Within ωB97M-V/SMD//B3LYP-D4 with no outer waters, the [La(C2H5O7P2)(H2O)5] species in an aqueous medium (distorted dodecahedral, singlet, ligand bound by 3 phosphoryl O, protonated at alcohol O and phosphoryl O; ligand, in any protonation state: 1-hydroxyethane-1,1-diphosphonate) is found to have a smallest Wiberg bond order of the La–O–P bonds to the ligand of 0.28, a maximal Wiberg bond index from La to a ligand phosphoryl O atom of 0.36, a lowest La–OH2 Wiberg bond index of 0.23 and a highest WBI among the La–H2O bonds of 0.26.